RP Sr₄Ti₃O₁₀, stress-free; LDA (remark: not checked against measurements); energy relative to 3 perovskite SrTiO3 + 1 rock-salt SrO -236.1 meV per formula unit